We ran r²SCAN on Zn5PbSTe5 (space group P3m1) and found that its conduction-band effective mass is 0.75 mₑ.
When Ga2Sc2YN5 (space group R3m) is calculated with r²SCAN, the conduction-band effective mass is 0.45 mₑ.
In experiments on unstrained ZnS (phase not stated), the electron mass is 0.28 m_e (at Γ). We ran RPBE+D3 on 8H-zinc sulphide (space group P6_3mc) ((10-10) plane strained biaxially by -1%) and found that its conduction-band effective mass is 0.18 mₑ.
As measured, CdTe (zincblende, F-43m) at ambient pressure has an electron mass of 0.0963 m_e (band edge). We ran PBEsol on cadmium telluride (CdTe) (pressurized to 1 GPa) and found that its conduction-band effective mass is 0.06 mₑ.
When GeSi4 (space group R3m) is calculated with SCAN, the conduction-band effective mass is 0.27 mₑ.
We ran WC on Zn3HgS4 (space group P3m1) and found that its conduction-band effective mass is 0.13 mₑ.
We ran RPBE on InScCdO4 (space group R3m) (-1.5% uniaxial strain parallel to [0001]) and found that its conduction-band effective mass is 0.25 mₑ.
We ran PBE on AgAuCsCl3 (space group Ama2) ((001) plane strained biaxially by +2.4%) and found that its conduction-band effective mass is 0.99 mₑ.
We ran PBE+D3 on antimony sulfobromide (SbSBr) (space group Pnma) ((010) plane strained biaxially by -1%) (remark: doubtful: the k-points may have missed a band edge, or a crossing of bands) and found that its conduction-band effective mass is 0.37 mₑ.
When BiGaO4 (space group P3_121) ((0001) plane strained biaxially by -3%) is calculated with r²SCAN, the conduction-band effective mass is 0.39 mₑ.
We ran LDA on α-alane (AlH3) ((0001) plane strained biaxially by -0.8%) and found that its conduction-band effective mass is 0.31 mₑ.
When potassium fluorogermanate (K2GeF6) (space group P-3m1) (+1.5% uniaxial strain parallel to [0001]) is calculated with r²SCAN, the conduction-band effective mass is 0.68 mₑ.
When BP (zincblende, F-43m) is measured, the electron mass is 0.67 m_e (300 K). When wurtzite boron phosphide is calculated with LDA, the conduction-band effective mass is 0.35 mₑ.
We ran mBJ on Cd6SeTe5 (space group P3m1) and found that its conduction-band effective mass is 0.17 mₑ.
When BaAl2HfO6 (space group R32) (at 12 GPa) is calculated with PBEsol, the conduction-band effective mass is 0.56 mₑ.
We ran vdW-DF-C09 on La3LuO4Cl4 (space group I4mm) and found that its conduction-band effective mass is 1.05 mₑ.